r²SCAN on an unrelaxed geometry taken from a crystal predicts that gaseous V(iPr-amd)(C5Me5)Cl (from the crystal structure (P21/c, Z = 4, primitive cell)) has an energy of the S = 0 state relative to the S = 1 state of 114 kJ/mol.